Calculated properties

* trigonal SrIrAlO6 (P-31c): SevenNet-0 (machine-learned potential) (remark: without LO-TO splitting) maximum zone-center phonon frequency (no LO-TO splitting) 659 cm-1
* monoclinic ordered Ag2CdSi0.5Ge0.5S4 (Pm), ε_biax = -2% in the (001) plane: r2SCAN meta-GGA effective mass of electrons 0.20 m0
* B2 NiTi (Pm-3m), at a pressure of 8 GPa: vdW-DF-cx reflectance (589 nm) 32.81 %, refractive index n (λ = 589 nm) 2.936, imaginary part of the refractive index at 589 nm 1.410, refractive index n (λ = 193 nm) 0.737, imaginary part of the refractive index at 193 nm 2.100
* BaSbAs2 (C2/m), +6.75% shear strain between [010] and [100]: DFT (PBEsol) DOS near E_F (about ±0.2 eV) 0.141 states/eV per atom, elastic strain energy 11.43 meV/atom, τ_shear 1.868 GPa
* orthorhombic V3PbC (Cmcm): r2SCAN meta-GGA crystallographic density D_x 8.617 g cm⁻³, mean distance to the closest neighbouring atom 2.179 angstrom, a 3.140 angstrom, unit-cell parameter b 11.60 angstrom, lattice parameter c 7.876 angstrom, average Pb-site bond length (8 nearest neighbors) 2.874 angstrom
* Zn5STe4 (I-4): optPBE-vdW average volume per atom 27.8 Å^3/atom
* rhombohedral FeCo2Ni2 (R3m), ε_biax = +1.5% in the (0001) plane: HSEsol calculated energy band gap 0.00 eV
* rhombohedral ordered Mg0.6Zn0.4S0.2Te0.8 (R3m): HISS effective mass of electrons 0.25 m0
* Ba2ZnPBi (Cmc21): SG4 (remark: doubtful: it includes the strain energy of another functional's geometry) formation energy from the elements -0.78 eV atom⁻¹
* orthorhombic KLaHf2O6 (Amm2): DFT (PBEsol) longest K bond length in the first coordination shell 3.112 angstrom
* monoclinic Fe6CoNi5 (P2/m): DFT-LDA magnetic moment 1.62 μB/atom
* Mn5Os (Amm2): DFT (PBEsol) (remark: doubtful: the reference from which the result counts may be unsound) formation energy from the elements -0.02 eV atom⁻¹